HfTa6Mo2 intermetallic (C2/m, No. 12), (001) face, film thickness 9.4 Å | PET-OMAD-S (machine-learned potential) | surface energy σ 2.8 J m-2
uranium oxyselenide (UOSe) (P4/nmm, No. 129), (100) face, film thickness 3.8 Å | DFT-PBEsol (remark: doubtful) | density of states N(E) averaged over approximately EF ± 0.2 eV 1.931 states/eV per atom | electron spin polarization in an energy window around EF 100 %
Ga2GeTe (110) surface (I-42d, No. 122), film thickness 8.4 Å | PET-MAD-S 1.6 (machine-learned potential) | surface energy σ 0.6 J m-2
V3W3Mo2 intermetallic (Immm, No. 71), (010) face, film thickness 8.7 Å | DFT-r2SCAN | surface energy σ 3.1 J m-2
Ga5NAs4 (100) surface (Imm2, No. 44), film thickness 3.8 Å | DFT-PBEsol | surface energy σ 0.5 J m-2
Cd4AsSe2I (I-42m) | DSH | theoretical widest DOS gap near the Fermi level EF 1.554 eV | theoretical occupied-unoccupied gap 1.554 eV
Rb4AuI2Cl (P2/m, No. 10), neutral I vacancy (site 2 of 2), cell size N_atoms = 32 | r2SCAN+D3(BJ) | theoretical widest DOS gap near the Fermi level EF 2.941 eV | theoretical occupied-unoccupied gap 0.266 eV
cesium potassium cadmium phosphide Cs2K2CdP2 (R-3m, No. 166), (11-20) face, film thickness 11.5 Å | DFT-r2SCAN | ionization energy 2.5 eV
Sn2HgBi2 intermetallic (P-1, No. 2), (001) face, film thickness 5.7 Å | optB86b-vdW (remark: doubtful) | density of states N(E) averaged over approximately EF ± 0.2 eV 0.720 states/eV per atom
Be3Nb intermetallic (R-3m, No. 166), Hf on the Nb site (16-fold site), 1 in every 12 substituted | LAK (remark: doubtful: the average over energy may be far from the value at the Fermi level itself, and can even change the other way) | density of states N(E) averaged over approximately EF ± 0.4 eV 0.270 states/eV per atom
PdCuIn4 intermetallic (P4/mmm, No. 123) | DFT-r2SCAN | unit-cell edge length a 4.507 angstrom | lattice parameter c 6.297 angstrom | crystal density 8.170 g cm⁻³ | mean nearest-neighbour distance 2.739 angstrom | Cu–neighbour distance averaged over the 8 closest atoms 2.734 angstrom
palladium selenide Pd5Se8 (I-4m2, No. 119), neutral interstitial Se, 26-site supercell, μ_Pd at the Pd-rich limit | MACE-MPA-0 (machine-learned potential) | E_form 1.0 eV
CaB2C2 (I4/mcm), (100) surface, 8.0 Å film | revTPSS (remark: doubtful: it includes the strain energy of another functional's geometry) | surface energy σ 2.3 J m-2
V4Ni2Pd intermetallic (Cmmm, No. 65) | HISS+SOC | theoretical band gap Eg 0.0 eV
Cs2RuO2Cl4 (100) surface (I4/mmm, No. 139), film thickness 14.5 Å | HISS+SOC | theoretical Eg^dir 3.741 eV
Ga6AlP3As4 (Cm), Ti substituting for Ga (site 3 of 6), 1 in 18 | r2SCAN+rVV10 | substitutional energy 0.6 eV
FePd2Zn, (110) film, about 8 Å thick, with Ga for the outermost Zn | DFT-HSE06 | net spin moment 0.9 μB/atom
Ca3RhZn3 intermetallic (P-1, No. 2), Sr on the Ca site (8-fold site), 1 in every 12 substituted | DFT-PBEsol | density of states N(E) averaged over approximately EF ± 0.4 eV 0.605 states/eV per atom
Hf4ZrC2N3 (I4mm, No. 107) | DFT-PBEsol | theoretical band gap Eg 0.0 eV
copper indium manganese selenide CuIn4MnSe8 (R3m, No. 160) | DFT-HSE06 | largest atomic spin magnetic moment 4.257 Bohr magnetons
YInO3 (P63cm), Nb substituting for In, 1 in 6 | DFT-r2SCAN | substitutional energy -1.7 eV
Ti2RuNi2Al5 intermetallic (P4/mmm, No. 123), Cd on the Al site (13-fold site), 1 in every 20 substituted | DFT-r2SCAN | density of states N(E) averaged over approximately EF ± 0.4 eV 0.584 states/eV per atom
Ta2CoAl3 (P63/mmc), neutral O interstitial, 36-atom cell | DFT-HSE06 | density of states N(E) averaged over approximately EF ± 0.4 eV 0.436 states/eV per atom
LaNi2GeN (C2/c, No. 15), neutral Ge vacancy, cell size N_atoms = 30 | PBEsol+DMFT | maximum long-time d-shell magnetic moment in the paramagnetic phase 0.144 Bohr magnetons | instantaneous d-shell moment (maximum over sites) 1.057 Bohr magnetons
AgHS (Aem2, No. 39), 2D sheet, 2-layer-thick film | r2SCAN+D3(BJ) | hole conductivity effective mass (directional harmonic mean) 0.425 m_0
YSc4 intermetallic (I4/m, No. 87), (110) face, film thickness 5.2 Å | DFT (LDA) | density of states N(E) averaged over approximately EF ± 0.2 eV 2.685 states/eV per atom
Ta2Pd9Zn intermetallic (P4/mmm, No. 123), neutral Pd-on-Ta antisite defect, cell size N_atoms = 24 | r2SCAN+SOC | density of states N(E) averaged over approximately EF ± 0.4 eV 0.591 states/eV per atom
GaSbSe2Te (P3m1, No. 156) | r2SCAN+D3(BJ) | density of states N(E) averaged over approximately EF ± 0.4 eV 0.141 states/eV per atom
nickel copper antimonide NiCu2Sb4 (C2/m, No. 12) | DFT-r2SCAN | theoretical band gap Eg 0.0 eV
La2Pd2Au3 intermetallic (C2/m, No. 12) | DFT-r2SCAN | shortest nearest-neighbor distance 2.800 angstrom
CaHf2Ir2 intermetallic (I4/mmm, No. 139) | r2SCAN+SOC | average volume per atom 22 A^3/atom
NbMo3W2CN5 (Pm, No. 6) | PET-MAD-S 1.6 (machine-learned potential) | average volume per atom 10 A^3/atom